Computed values

| formula | space group | system | theory | result |
|---|---|---|---|---|
| h-ZrRuP | - | As_{P} defect (next to 3 Ru and 6 Zr), dopant: As, 11.1% | MS2 | density of states within about 0.4 eV of the Fermi level 0.488 states/eV per atom |
| (11-20) NbW2CN2 surface | P-6m2 | 8.7 Å thick | LDA | work function 4.77 eV |